First-principles data

At the r²SCAN+rVV10 level, the removal of one surface atom as SiCl2(g) on Si(111), with one OH on each top Si atom, after replacing 5.2 OH per nm² by Cl (1.15 nm² cell) (remark: not checked against measurements; an upper bound) shows a removal energy at the easiest site found, with any ligands taken from the surface of 5.94 eV.